Computed values

According to r2SCAN+SOC, Ga substituting for Ge in Hf3Zr2Ge3 [P63/mcm] (1 in 12) (remark: doubtful: it includes the strain energy of another functional's geometry) has a substitution energy E$_{sub}$ of 0.5 eV.